{"compound": "Cs2TlGaCl6", "space_group": "Fm-3m", "method": "r2SCAN+rVV10", "shortest Ga–Cl distance [angstrom]": 2.37, "shortest Tl–Cl distance [angstrom]": 2.98, "shortest Cs–Cl distance [angstrom]": 3.80}
{"compound": "hexagonal Dy5Ru19P12", "space_group": "P-62m, #189", "method": "r2SCAN meta-GGA", "shortest Ru–P distance [angstrom]": 2.26, "shortest Dy–P distance [angstrom]": 2.96, "shortest Dy–Ru distance [angstrom]": 3.02}